- Ru(0001) surface with a 1/4 ML p(2×2) oxygen adlayer in hcp hollow sites, surface Ru atom (bonded to 9 Ru, and to O of the adsorbate; 1.2 Å below the adsorbate-free surface's top heavy atom) beside intact adsorbed BuPO3H2, at a coverage of 0.57/nm²: r2SCAN ΔSCF on r2SCAN+rVV10 geometries (remark: its lab check passed, but had no case like this) BE(Ru 3d5/2) relative to the Fermi edge with single-line experimental calibration 279.80 eV, Ru 3d5/2 chemical shift referenced to the substrate's own Ru 3d5/2 line -0.19 eV, initial-state part of BE(Ru 3d5/2) − BE(substrate Ru 3d5/2) -0.14 eV, ΔBE_final(Ru 3d5/2) vs. substrate peak -0.05 eV
- Ge4Se3S (P-1, No. 2), substitutional Er impurity at the Ge site, ordered alloy, 2i site coordinated by 1 S and 2 Se, average bond length 2.53 Å, elemental reservoirs: rev-vdW-DF2 with HSE06 band edges (remark: the guest's 4f shell is frozen; not checked against measurements) E_form (EF at midgap) -3.02 eV, favoured charge state with the Fermi energy at the middle of the band gap 1 e
- non-crystalline Ga-Zn oxide of metal composition Ga:Zn = 2:1, Ga atom (bonded to 4 O; 3.86 Å from the defect) at interstitial H (charge -1; as a hydroxyl; nearest metals Zn at 2.3 Å, Ga at 2.4 Å, Zn at 2.9 Å, Ga at 2.9 Å and Ga at 3.1 Å): r²SCAN (remark: not checked against measurements; a learned potential made the glass; metals trap two of the electrons; includes a lasting rearrangement of the glass; without the cell's charged background, about 0.2 eV higher per unit of positive charge; with the core hole its sign may differ) initial-state Ga 1s core-level binding energy shift relative to the Ga average in the defect-free film 0.11 eV, Ga 1s BE shift (initial state only, same atom, defective minus pristine) -0.51 eV
- gaseous AlMe2(OH2), name: aquadimethylaluminium: binary-encounter-Bethe (BEB) theory on G0W0 levels//ωB97X-D3(BJ) (remark: this method missed its lab check) maximum of the total ionization cross section σ_ion(E) for electron collisions 13.4 Å²
- gaseous AsPhCl2, name: dichloro(phenyl)arsine: binary-encounter-Bethe (BEB) theory on G0W0 levels//ωB97X-D3(BJ) (remark: not checked against measurements) electron kinetic energy at the ionisation cross-section peak (E_peak) 68 eV
- zincblende AlAs (F-43m, No. 216), Al-on-As antisite defect, spin state with total moment 2 μB for defect charge +2 and 3 μB for defect charge +1: DD-r2SCAN (remark: one charge is never the lowest (negative U); such barriers missed their lab check, and real ones can be far lower) classical hole-capture energy barrier from the crossing of the configuration-coordinate curves, initial charge +1 0.07 eV
- SiH3 on MnP-type RhSi(011) (axes b < a < c), Si termination, precovered with 10.1 F per nm², in-plane cell area 1.58 nm²: optB88-vdW//rev-vdW-DF2 (remark: the same calculation in rev-vdW-DF2 missed its lab check on clean surfaces; the surface itself rearranges; the layer rearranges into a lower form than its reference; the layer has a lower arrangement that the search missed; may include a further rebuilding of the surface) formation energy relative to SiH4(g) and H2(g) -1.22 eV
- amorphous In-Ga oxide (In:Ga = 2:1), O atom (neighbours In at 2.06 Å (which has 6 O), In at 2.09 Å (5 O), In at 2.12 Å (6 O), In at 2.36 Å (6 O)), defect-free, quenched sample 4: r2SCAN ΔSCF (remark: not checked against measurements; a learned potential made the glass) O 1s XPS binding energy shift vs. the mean over O atoms in the defect-free film -0.09 eV
- hydroxylated bixbyite Y2O3(111) with 3.1×10¹⁴ cm⁻² bridging OH groups, reaction O-H* + Y(MeCp)3 → O-Y(MeCp)2* + MeCpH (first ligand exchange), A = 1.94 nm² per surface cell: r2SCAN+rVV10 TS distance between the H and C atoms that become bonded 1.36 Å, TS distance between the Y and O atoms that become bonded 2.18 Å, d(O–H) at the TS (bond cleaved) 1.36 Å, TS bond length r(Y–C), shortest of 5 bonds broken in the reaction 2.74 Å, TS bond length r(Y–C), longest of 5 bonds broken in the reaction 3.87 Å, νi(TS), lower bound 1242 cm-1
- hydroxylated h-La2O3(0001) with 10.0 OH nm⁻², surface O atom (bonded to 4 La; 3.1 Å below the adsorbate-free surface's top heavy atom) beside intact adsorbed HCOOH, at a coverage of 0.83/nm²: r2SCAN+rVV10 (remark: one of several forms of this termination; the surface is metastable, as it has a lower form; at best metastable, as a reacted form is lower; a bond of the surface opens) shortest O–La bond length 2.43 Å, length of the longest oxygen–lanthanum bond 2.97 Å
- TiI4 + GeH2 → Ti(GeH2I)I3 (insertion, gas phase): CCSD(T)//ωB97X-D3(BJ) (remark: the same calculation in ωB97M-V missed its lab check on activation energies; its basis overbinds saddles with such heavy atoms, so the barrier is probably too low) enthalpy of the singlet transition state for step 2 of 2 relative to the separated reactants at 298 K -113.6 kJ/mol
- non-crystalline In-Zn oxide of metal composition In:Zn = 1:2, O atom (bonded to 1 In and 3 Zn; 3.33 Å from the defect) at an O vacancy (charge 0; the missing O was bonded to 3 In and 2 Zn; nearest metals Zn at 1.6 Å, In at 1.9 Å, In at 2.4 Å, Zn at 2.4 Å and In at 2.7 Å): r²SCAN (remark: not checked against measurements; a learned potential made the glass; includes a lasting rearrangement of the glass; with the core hole its sign may differ) initial-state O 1s core-level binding energy shift relative to the O average in the defect-free film -0.18 eV, O 1s BE shift (initial state only, same atom, defective minus pristine) -0.26 eV